First-principles data

monoclinic Sc4TiN5 (scandium titanium nitride) (space group No. 12), (31-2) surface plane | RPBE (remark: on (31−2), O next to Sc, H to N) | RPBE dissociative adsorption energy of H2O (adjacent fragments): -0.71 eV
tetragonal Ti4N5 (titanium nitride) (space group No. 87), (001) surface plane | RPBE (remark: on (001), O next to Ti, H to N) | RPBE dissociative adsorption energy of H2O (adjacent fragments): -0.70 eV
monoclinic Ni3PtGe4 (nickel platinum germanide) (space group No. 11), (012) surface plane | RPBE (remark: on (012), O next to Ge, H to Ni and Pt) | RPBE dissociative adsorption energy of H2O (adjacent fragments): -0.18 eV
cubic Ca3InO (calcium indium oxide) (space group No. 221), (100) surface plane | RPBE (remark: on the Ca2O side of (100), O next to Ca, H to Ca and In) | RPBE dissociative adsorption energy of H2O (adjacent fragments): -1.94 eV
orthorhombic YRu2B2 (yttrium ruthenium boride) (space group No. 70), (111) surface plane | RPBE (remark: on (111), O next to Y, H to Ru) | RPBE dissociative adsorption energy of H2O (adjacent fragments): -1.51 eV
cubic NiSi2 (nickel silicide) (space group No. 225), (111) surface plane | RPBE (remark: on (111), O next to Si, H to Ni and Si) | RPBE dissociative adsorption energy of H2O (adjacent fragments): -0.52 eV
tetragonal Ta-Ir-Al compound TaIr3Al2 (space group No. 123), (001) surface plane | RPBE (remark: on the second side of (001), O next to Al, H to Ir) | RPBE dissociative adsorption energy of H2O (adjacent fragments): -1.83 eV